Simulation summary

[PBEsol] Ag1 F6 Na1 Tl2 (space group R3, rhombohedral), O substitutional on F (2-fold site), 1 of 18 replaced: calculated highest occupied to lowest unoccupied eigenvalue gap = 0.558 eV
[r2SCAN] InGa6As6Sb (space group Cm), neutral As-on-Ga antisite (site 6 of 6), 42-atom cell: calculated highest occupied to lowest unoccupied eigenvalue gap = 0.133 eV
[AM05] Cl1 La1 Nb2 O7 Rb2 (space group P4/mmm, tetragonal), N substitutional on O (6-fold site), with 14.3% nitrogen (remark: doubtful: the cell's symmetry or starting geometry may have kept it from a lower structure): calculated highest occupied to lowest unoccupied eigenvalue gap = 0.000 eV
[PBE0] wurtzite-stannite Cu2CdSiS4, Gd substitutional on Cd, 1 of 4 replaced: calculated highest occupied to lowest unoccupied eigenvalue gap = 0.000 eV